Computed values

At the r2SCAN on HSE06 geometries level, the fluorine–lanthanum complex (F_O–La_Zr) in HZO (Pc, no. 7) (polar orthorhombic phase, Hf and Zr in alternate (001) planes, charge +1, spin 1/2, on the O site with 2 Hf and 1 Zr at a mean 2.11 Å, about C1 symmetry, nucleus: O with 2 Zr at 2.03 to 2.18 Å and 1 Hf at 2.14 Å, 4.55 Å from the atom with the most spin) (remark: a lower, rearranged state exists; in a test radical the isotropic part was over 25% off the all-electron value) shows a ¹⁷O A_iso of -3.70 MHz and an electron–nuclear dipolar coupling constant T for ¹⁷O (A∥ = A_iso + 2T) of -4.13 MHz.
At the r2SCAN+rVV10 level, the band of the bend of OH bonded to Si (the higher in wavenumber of 2 such; one mode per cell) at the reacting site before the step O-Ru(C5H5)* + H2O → O-Ru(OH)* + CpH (earlier: RuCp2 binds at O-H and loses Cp as CpH) on α-cristobalite SiO2(101) with 4.9 single silanols per nm² (1.6 nm² cell) (remark: such values missed their lab check in r2SCAN+rVV10) shows a harmonic frequency ω of 1046 cm^-1.
At the HSE06 on r2SCAN geometries level, an O atom (bonded to 2 Ga and 2 Zn; 2.71 Å from the defect) at interstitial H (charge -1; as H on metal; nearest metals Zn at 1.6 Å, Ga at 1.7 Å, Zn at 3.0 Å, Ga at 3.2 Å and In at 3.3 Å) in a-InGaZnO4 model prepared by cooling at 3 K/ps (remark: such values missed their lab check; a learned potential made the glass; usually not the lowest form at this charge; the sign means little, as η is near 1) shows an oxygen-17 quadrupolar coupling C_Q of 2.44 MHz.
At the r2SCAN ΔSCF on r2SCAN+rVV10 geometries level, a Sn atom (in C6H18N3Sn; bonded to 3 N, and to 3 O of the surface) of the adsorbed product of the step O-H* + Sn(NMe2)4 → O-Sn(NMe2)3* + HNMe2 on HfO2(-111) (monoclinic, hydroxylated, 2.3 terminal OH + 2.3 bridging OH + 2.3 H2O per nm²) (coverage 0.76 per nm²) (remark: not checked against measurements; the product may have lower forms) shows a core-level shift ΔE_B of Sn 3d5/2 referenced to Sn bonded to 4 N in isolated TDMASn molecules of -0.40 eV, an initial-state part of the Sn 3d5/2 shift (relative to Sn bonded to 4 N in gaseous Sn(NMe2)4) of 0.54 eV and a final-state (screening) part of the Sn 3d5/2 shift (relative to Sn bonded to 4 N in gaseous Sn(NMe2)4) of -0.94 eV.
At the HISS level, C-on-O substitutional defect near the amorphous SiO2/amorphous InGaZnO4 heterointerface (2.5 Å into the amorphous InGaZnO4 from interface 2) (remark: one site in one model; shallow levels aren't counted; includes a wider rearrangement of the stack; its depth differs with its charge) shows a stable charge state at the a-InGaZnO4 VBM of 6 e and a stable charge q with the Fermi energy at the amorphous InGaZnO4 conduction-band edge of -2 e.
According to optB86b-vdW on r2SCAN geometries, manganese replacing silicon in titanium monosilicide (Pnma, no. 62) (remark: not checked against measurements) has a Mn impurity formation energy, referenced to bulk Mn and bulk Si of 1.91 eV.
At the rev-vdW-DF2 level, SiCl3N(CH3)2 on Si/Ti-terminated Ti5Si3(0001) (remark: the program warned about an electronic state; some starts fell apart, so it may be short-lived) shows a minimum adsorbate–surface N–Ti distance of 2.47 Å, a minimum adsorbate–surface Cl–Ti distance of 2.57 Å, a C-N bond length of the adsorbed species of 1.50 Å, a N-Si bond length of the adsorbed species of 1.76 Å and a longest intra-adsorbate Si-Cl bond length of 2.16 Å.
According to ωB97X-D3(BJ), the protonolysis reaction SiClF(CH3)2(g) + HF(g) → SiClF2CH3(g) + CH4(g) has an internuclear separation of the reacting Si–C bond in the first reactant of 1.85 Å, a Si-C Mayer BO (reacting bond, reactant 1) of 1.15, a Si partial charge in the first reactant (Hirshfeld scheme) of 0.45 e, a H–F bond length (reacting bond, second reactant) of 0.93 Å and a second-reactant Mayer bond order for the H–F bond that undergoes reaction of 0.97.
According to r2SCAN, the nitrogen–hydrogen complex (N_P–H_i) in indium phosphide (charge +1, C3v symmetry, local vibrational mode: the 3rd highest of 4, 2-fold degenerate) has a harmonic frequency ω of 415 cm^-1, a harmonic frequency calculated in the 64-atom host supercell with one k-point of 425 cm^-1, a harmonic frequency with the defect's H replaced by D of 396 cm^-1 and a harmonic vibrational frequency with the defect's ¹⁴N replaced by ¹⁵N of 403 cm^-1.
According to transition-state theory on RPBE with PBEsol's prefactor, an isolated In adatom on Pd(100) (remark: the same calculation in r2SCAN+rVV10 missed its lab check on barriers; the slab's magnetism may be an artefact) has a rate constant k_hop(25 °C) per path, easiest direction of 19000 s⁻¹, a rate constant k_hop(100 °C) per path, easiest direction of 890000 s⁻¹, a rate constant k_hop(250 °C) per path, easiest direction of 7e+07 s⁻¹ and a rate constant k_hop(400 °C) per path, easiest direction of 7.9e+08 s⁻¹.
According to r2SCAN, an O atom (bonded to 2 Ga and 1 Zn; 3.05 Å from the defect) at interstitial H (charge +1; as a hydroxyl; nearest metals Zn at 2.4 Å, Ga at 2.5 Å, Zn at 2.6 Å, Ga at 2.6 Å and Zn at 2.8 Å) in Ga-Zn-O in the amorphous phase (Ga:Zn at. ratio 1:5) (remark: not checked against measurements; a learned potential made the glass; without the cell's charged background, about 0.2 eV higher per unit of positive charge; with the core hole its sign may differ) has an O 1s binding energy shift in the initial-state approximation, relative to the O mean in the pristine film of 0.78 eV and an initial-state ΔBE(O 1s) vs. the same atom without the defect of 0.15 eV.
At the transition-state theory on HSE06-D3(BJ)//r2SCAN+rVV10 level, the reaction Si4H10(g) → Si2H5* + Si2H5* (dissociative adsorption; the two halves go to the two atoms of one dimer) at whichever two nearby dimer atoms give the lowest path (bare Si and bare Si) on adsorbate-free Si(001)-(2×1) (2.36 nm² cell) (remark: r2SCAN+rVV10 missed its lab check on barriers) shows a log10 of the rate in s⁻¹ per unoccupied site for gas-phase reactant at 1 Torr crossing the barrier at 600 °C of 3.8, a log10 of the rate in s⁻¹ per unoccupied site for gas-phase reactant at 1 Torr crossing the barrier at 800 °C of 3.0, a log10 of the rate in s⁻¹ per unoccupied site for gas-phase reactant at 1 Torr crossing the barrier at 1000 °C of 2.4, a log10(k/s⁻¹) from the adsorbed state at 400 °C of 9.4, a log10(k/s⁻¹) from the adsorbed state at 600 °C of 10.0 and a log10(k/s⁻¹) from the adsorbed state at 800 °C of 10.4.
At the r2SCAN+rVV10 level, an isolated Ru adatom on Co(0001) covered with 0.25 ML of I (remark: this method missed its lab check on metal adatoms; the added element's arrangement is assumed) shows an atomic adsorption energy with respect to the isolated atom (negative means binding) of -5.065 eV.
According to r2SCAN, diffusion of the pair of substitutional S and a vacancy on Co sites along the Σ11 (113)[1-10] symmetric tilt grain boundary in fluorite CoSi2 (remark: not checked against measurements; not relaxed in its magnetic state) has a defect segregation energy with respect to bulk CoSi2 (negative = bound) of -2.53 eV.
According to r2SCAN ΔSCF, an O atom (neighbours Ga at 1.86 Å (which has 4 O), Ga at 1.87 Å (4 O), Ga at 1.88 Å (4 O); 3.59 Å from the defect) at an O vacancy holding one H (charge +1; as H on metal; the missing O was bonded to 2 Ga and 1 Zn; nearest metals Zn at 1.7 Å, Ga at 1.8 Å, Ga at 3.1 Å, Ga at 3.3 Å and Ga at 3.3 Å) in Ga-Zn-O in the amorphous phase (Ga:Zn at. ratio 2:1) (remark: not checked against measurements; a learned potential made the glass; without the cell's charged background, about 0.2 eV higher per unit of positive charge) has an O 1s core-level shift (CLS) from the mean O binding energy in the pristine film of 0.87 eV.
According to rev-vdW-DF2//r2SCAN+rVV10, the reaction HI(g) → I(surface) + 1/2 H2(g) on initially unpassivated iridium (100) surface with iodine adsorbed to an areal density of 3.4 atoms/nm² (1.18 nm² cell) (remark: r2SCAN+rVV10 missed its lab check) has an avg. reaction energy, zero to current coverage of -2.31 eV.
At the r2SCAN on PBEsol geometries level, structurally amorphous Ti45Si30N25 (melt-quenched) (remark: a learned potential made the glass) shows an estimated proportion of the projected density of states (PDOS) at E_F due to Ti of 88 %, an estimated proportion of the projected density of states (PDOS) at E_F due to Si of 7 % and an estimated proportion of the projected density of states (PDOS) at E_F due to N of 5 %.
According to transition-state theory on r2SCAN+rVV10, the reaction Si-H + H2S → Si-SH + H2 of one molecule with one Si-H bond in amorphous hydrogenated silicon with 10 at.% hydrogen content (simulated as H12Si108) (at one 1.5 Å bond picked as typical, with the attacked Si bonded to 1 H and 3 Si, and the leaving H to 1 Si) (remark: not checked against measurements; a learned potential made the glass; other bonds change too; some cells of the glass have a lower form; may be several orders of magnitude too high; no tunnelling or back reaction) has a log10 of the reaction rate per bond in s⁻¹ at 25 °C, in equilibrium with the gas at 1 bar of -27.0.
According to PBEsol, diffusion of interstitial helium in rock-salt tantalum carbide (path: the lowest for long-range travel) (remark: not checked against measurements) has an E_mig of 0.67 eV, a migration volume (positive if pressure raises the barrier) of 1.7 Å3, a minimum ∂E_m/∂ε_biax over orientations, (001) plane, tensile strain positive of -251 meV/%, a dE_m/dε for in-plane biaxial strain, (001) plane (ε > 0 in tension, max. over orientations) of 32 meV/%, a lowest (signed) strain coefficient of the migration energy among orientations, under uniaxial tension along [100] of -108 meV/% and a maximum strain derivative of the migration barrier over orientations, uniaxial stress along [100] (tensile strain positive) of 136 meV/%.
According to rev-vdW-DF2 on r2SCAN+rVV10 geometries, the reaction Ti-O + NH3 → Ti-NH2 + H-O of one molecule with one Ti-O bond in SrTiO3 in non-crystalline form (at one 1.98 Å bond picked for a low transition state and for a low product, with the attacked Ti bonded to 5 O, and the leaving O to 3 Ti and 1 Sr at angles of 96°, 107° and 156° to the bond) (remark: barely checked against measurements; a learned potential made the glass; other bonds change too; probably about 0.2 eV too low, to judge by coupled cluster on molecules; the search is unsure in glasses with a metal; the attacked bond doesn't fully break) has a transition state energy E_TS (referenced to the free gas and pristine glass) of 0.31 eV and an activation barrier ΔE‡ referenced to the molecule's most stable precursor state at the bond of 0.18 eV.
At the binary-encounter-Bethe (BEB) theory on G0W0 levels//ωB97X-D3(BJ) level, gaseous Sn(OMe) (name: methoxotin) (remark: not checked against measurements) shows an energy of the electron-impact ionisation cross-section maximum of 64 eV.
At the HSE06-D3(BJ)//r2SCAN+rVV10 level, the etch step (*N)2(*NH)SiCl + HCl(g) → (*N)(*NH)SiCl2 + *NH (HCl breaking the Si-N back bond (to *N)) on β-Si3N4(0001) (Cl: 6.0 nm⁻², NH: 6.0 nm⁻²) (1.50 nm² cell) (remark: not checked against measurements) shows an adsorption energy ΔE_ads of the unreacted species (more negative = more strongly bound) of -0.18 eV and a reaction energy from separated reactants to product at the most favorable site found of 1.01 eV.
According to LAK on r2SCAN geometries, an O atom (neighbours Ga at 1.81 Å (which has 5 O), Zn at 1.93 Å (4 O), In at 2.15 Å (5 O); 2.72 Å from the defect) at an O vacancy holding two H (charge 0; as two H on metals; the missing O was bonded to 2 In, 1 Ga and 1 Zn; nearest metals Zn at 2.1 Å, In at 2.2 Å, Ga at 2.3 Å, In at 2.4 Å and In at 3.3 Å) in amorphous indium gallium zinc oxide with an atomic ratio of In:Ga:Zn = 1:2:1 (remark: such values missed their lab check; a learned potential made the glass) has an oxygen-17 quadrupolar coupling C_Q of -2.24 MHz and an EFG asymmetry parameter η of 0.78.
At the r2SCAN+rVV10 level, initially bare Ru(10-10), after adsorbing 17.4 N per nm² (0.92 nm² cell) (remark: a rebuilt layer, which a real surface needn't reach; from a provisional projection; r2SCAN+rVV10's magnetism here may be an artefact) shows an avg. ICOHP (Ru–Ru back bonds, intact), before modification, surface Ru binding 1 added N of -1.50 eV and a mean ICOHP of the intact Ru–Ru back bonds after modification, for surface Ru bonded to 1 added N of -1.34 eV.
According to HSE06+D3(BJ), Mo_Si near the interface of monolayer MoS2 capped with amorphous SiO2 (3.1 Å into the amorphous SiO2 from interface 2, at a site bonded to 4 O) (remark: one site in one model) has a net spin polarization N↑ − N↓ in charge state 0 of 2 μ_B, a d(Mo–O), shortest bond of the Mo atom, q = 0 of 1.889 Å, a q_IAO(Mo), charge state 0 of 1.67 e and a Hirshfeld spin population of the most spin-polarized atom, Mo, charge state 0 of 1.63 μ_B.
According to r2SCAN + T-matrix and Boltzmann transport, an arsenic interstitial defect in β-gallium oxide (charge +5, no free-carrier scattering, 1e20 defects/cm³, averaged over directions) (remark: this method missed its lab check on dopants that give free carriers; the defect's scattering is probably a little low; probably a little high, from the phonon mesh) has a loss of lattice thermal conductivity (LTC) at 300 K of 38 % and an extra thermal resistivity at T = 300 K of 33 m K/kW.
At the HSE06 level, a C vacancy near the Al2O3/4H-SiC(0001) interface (1.4 Å into the 4H-SiC from interface 1, the Si face, (0001), of 4H-SiC against Al2O3, at a site bonded to 4 Si) (remark: one site in one model; this method missed its lab check; includes rebonding) shows a configuration-coordinate difference ΔQ between the 0 and -2 charge states of 5.8 amu^½ Å.
At the r2SCAN ΔSCF on r2SCAN+rVV10 geometries level, a C atom (bonded to 3 F and C; C-F 1.32 to 1.37 Å, C-C 1.54 Å) of intact adsorbed hexafluoroacetylacetone (enol) on MgO(100) (clean surface) (coverage 0.71 per nm²) (remark: not checked against measurements; at best metastable, as a reacted form is lower; a bond of the surface opens) shows an initial-state part of the C 1s shift (relative to C bonded to 3 F and C in gaseous Hhfac, 1.32, 1.34, 1.35 and 1.54 Å from its heavy neighbours) of -0.86 eV.
At the harmonic transition-state theory on r2SCAN+rVV10//rev-vdW-DF2 level, the reaction MoO2(acac)2* → MoO2(acac)* + acac* on Mo(110) precovered with 24.0 B per nm² (1.75 nm² cell, acac: acetylacetonate) (remark: the same calculation in rev-vdW-DF2 missed its lab check on clean surfaces' barriers; a ligand has nearly left the adsorbed molecule; the search may have missed a lower arrangement of the layer; the saddle is mainly another motion than the bond's breaking; may be too fast, as any rise to the separated fragments isn't counted) shows a 200 °C forward rate constant, log10(k/s⁻¹) of 0.6, a 300 °C forward rate constant, log10(k/s⁻¹) of 2.8 and a 400 °C forward rate constant, log10(k/s⁻¹) of 4.4.
At the r2SCAN + transition-state theory with a kT/h prefactor level, near-interface O vacancy in HfO2/Ge(001) (1.2 Å into the amorphous HfO2 from interface 1, the upper (001) face of Ge against HfO2, total charge +1, reaction: H in the O vacancy → the vacancy + H on a nearby anion) (remark: one path at one site in one model; not checked against measurements) shows a log₁₀ of the forward reaction rate (s⁻¹) including zero-point energy at 125 °C of 10.0 and a log₁₀ of the forward reaction rate (s⁻¹) including zero-point energy at 400 °C of 11.4.
According to HSE06, cadmium replacing germanium in alpha-germanium selenide (Pnma, no. 62) (remark: a charge may not be stable) has a no-phonon line energy for hole trapping by the defect in charge state -1 of 1.16 eV.
According to rev-vdW-DF2, the decomposition of H2O2* to OOH* + H* over Rh(111) in the presence of coadsorbed cyclopentadienyl (Cp) at 1.9 nm⁻² (1.57 nm² cell) (remark: this method missed its lab check on clean surfaces' barriers; any barrier to entering the layer is left out; a reactant or product has no intact minimum; further bonds break past the saddle) has an apparent activation barrier, referenced to the gas-phase reactant of -0.18 eV.